DFT results

1. superlattice of alternating (111) layers of perovskite BaTiO3 and BaSnO3, 2 and 2 cation planes in turn, stress-free: PBEsol (remark: not checked against measurements) energy relative to 0.5 perovskite BaTiO3 + 0.5 perovskite BaSnO3 4.2 meV per formula unit